DFT results

At the r²SCAN level, Fe3NiAs4 (Pm) shows a resistivity times mean free path along worst axis of 53.7 ×10⁻¹⁶ Ω m² and a spin polarisation of current of 64 %.

At the r²SCAN level, CuIr₂Ni₃ (No. 70) shows a resistivity times mean free path along worst axis of 18.7 ×10⁻¹⁶ Ω m² and a spin polarisation of current of 22 %.

At the r²SCAN+rVV10 level, Sr6PtBi2 (P-62m) shows a resistivity times mean free path along worst axis of 351 ×10⁻¹⁶ Ω m² and a spin polarisation of current of 14 %.

At the r²SCAN level, Ga₄La₃Si₂ (No. 12) shows a resistivity times mean free path along worst axis of 37.3 ×10⁻¹⁶ Ω m².

At the r²SCAN level, BaBi₂Pd₅ (No. 71) shows a resistivity times mean free path along worst axis of 30.9 ×10⁻¹⁶ Ω m².

At the r²SCAN level, CuGaY₄ (No. 15) shows a resistivity times mean free path along worst axis of 58.5 ×10⁻¹⁶ Ω m² and a spin polarisation of current of 1 %.

According to r²SCAN, LaZn2Ga5 (Immm) has a resistivity times mean free path along worst axis of 24.9 ×10⁻¹⁶ Ω m².

According to r²SCAN, Sc6RhAg (I4/mmm) has a resistivity times mean free path along worst axis of 106 ×10⁻¹⁶ Ω m².

At the r²SCAN level, Ca₃In₃Pd₂ (No. 189) shows a resistivity times mean free path along worst axis of 29.2 ×10⁻¹⁶ Ω m².

According to r²SCAN, La₄PdRh₃ (No. 25) has a resistivity times mean free path along worst axis of 22.5 ×10⁻¹⁶ Ω m².

According to r²SCAN, Au₃GeSn₂ (No. 36) has a resistivity times mean free path along worst axis of 20.4 ×10⁻¹⁶ Ω m².

At the r²SCAN level, Fe4Pd5Au (P4/mmm) shows a resistivity times mean free path along worst axis of 14.9 ×10⁻¹⁶ Ω m² and a spin polarisation of current of 50 %.